DFT results

W3NbGeSi7 in Imm2 by r2SCAN meta-GGA (remark: doubtful: it includes the strain energy of another functional's geometry) => enthalpy of formation -0.28 eV per atom
trigonal ordered ZnS0.5Se0.5 in #156, ordered P3m1 structure with 25% unlike-atom pairs by PBE+D4 (remark: doubtful: it includes the strain energy of another functional's geometry) => enthalpy of formation -0.82 eV per atom
GaAlAs2 in Cm by r2SCAN meta-GGA (remark: doubtful: it includes the strain energy of another functional's geometry) => enthalpy of formation -0.53 eV per atom
Ga4NAsSb2 in R3m by r2SCAN meta-GGA (remark: doubtful: it includes the strain energy of another functional's geometry) => enthalpy of formation -0.01 eV per atom
tetragonal SrLiMnAs2 in #119 by PET-OMat-S (machine-learned potential) => enthalpy of formation -0.70 eV per atom
rhombohedral MgSnO3 in #155 by DFT (PBEsol) => enthalpy of formation -2.15 eV per atom
PtPdNi2Si2 in P3m1 by PET-OMat-S (machine-learned potential) => enthalpy of formation -0.47 eV per atom
monoclinic ordered Ge0.5Si0.5O2 in #4 by DFT (PBE) (remark: doubtful: it includes the strain energy of another functional's geometry) => enthalpy of formation -2.18 eV per atom
orthorhombic Zn3SeTe2 in #21 by DFT (PBEsol) => enthalpy of formation -0.47 eV per atom
Ga6SbPTe4 in C2/m by rSCAN (remark: doubtful: it includes the strain energy of another functional's geometry) => enthalpy of formation -0.14 eV per atom
orthorhombic ordered FeSe0.75Te0.25 in #25 by DFT (PBEsol) => enthalpy of formation -0.08 eV per atom
PbAl2HfO6 in R32 by TPSS (remark: doubtful: it includes the strain energy of another functional's geometry) => enthalpy of formation -2.65 eV per atom
Pb2ZrTiO6 in I4/m by optB86b-vdW (remark: doubtful: it includes the strain energy of another functional's geometry) => enthalpy of formation -2.63 eV per atom
Ti2CoCu in P4mm by PET-OMat-S (machine-learned potential) => enthalpy of formation -0.16 eV per atom
Zr2MoN3 in Immm by DFT (PBE) (remark: doubtful: it includes the strain energy of another functional's geometry) => enthalpy of formation -1.40 eV per atom
orthorhombic Y3ScIn2N6 in #47 by r2SCAN meta-GGA => enthalpy of formation -1.32 eV per atom
InGa2AlS6 in R3 by DFT (PBEsol) => enthalpy of formation -0.71 eV per atom
trigonal TaCSi in #153 by r2SCAN meta-GGA => enthalpy of formation 0.44 eV per atom
Ba2ZrSnSe6 in P4/mmm by SCAN (remark: doubtful: it includes the strain energy of another functional's geometry) => enthalpy of formation -1.37 eV per atom
triclinic Cs3Mn2NiO6 in #1 by PBE+U => enthalpy of formation -1.68 eV per atom
rhombohedral Mn6CoHgO12 in #148 by PBE+U => enthalpy of formation -1.71 eV per atom
orthorhombic RuCo11 in #25 by MACE-MPA-0 (machine-learned potential) => enthalpy of formation 0.05 eV per atom
orthorhombic CsYOS in #25 by MACE-MPA-0 (machine-learned potential) => enthalpy of formation -2.10 eV per atom
orthorhombic RbSrI3 in #62 by RPBE (remark: doubtful: it includes the strain energy of another functional's geometry) => enthalpy of formation -1.63 eV per atom